Simulation summary

With TASK, we obtain for Ga4Bi3As (#160) a D(E) averaged from about 0.2 eV below to about 0.2 eV above EF of 0.046 states/eV per atom.
With DFT (r2SCAN), we obtain for SrCu4As2 (R-3m) a D(E) averaged from about 0.2 eV below to about 0.2 eV above EF of 0.202 states/eV per atom.